Simulation summary

[r2SCAN ΔSCF on r2SCAN+rVV10 geometries] (2×2)-O_hcp/Ru(0001) at θ_O = 0.25, surface Ru atom (bonded to 9 Ru, and to Sn of the adsorbate; 1.2 Å below the adsorbate-free surface's top heavy atom) beside intact adsorbed Sn(NMe2)4, adsorbed at an areal density of 0.99/nm² (remark: its lab check passed, but had no case like this; at best metastable, as a reacted form is lower; a bond of the surface opens): core-level Ru 3d5/2 binding energy (from the Fermi level, calibrated to one measured line) = 279.71 eV, core-level Ru 3d5/2 binding-energy shift (relative to the substrate's own line) = -0.29 eV, initial-state part of the Ru 3d5/2 shift (relative to the substrate's own line) = -0.28 eV, final-state (screening) part of the Ru 3d5/2 shift (relative to the substrate's own line) = -0.01 eV
[RPBE ΔSCF on r2SCAN+rVV10 geometries] bare, unpassivated (110) RuAl, surface Ru atom (bonded to H, 6 Al and 4 Ru; 0.1 Å above the adsorbate-free surface's top heavy atom; one of 2 alike) beside adsorbed atomic H, adsorbed at an areal density of 1.00/nm² (remark: its lab check passed, but had no case like this; its calibration, in a metal, may not carry over): core-level Ru 3d5/2 binding energy (from the Fermi level, calibrated to one measured line) = 278.66 eV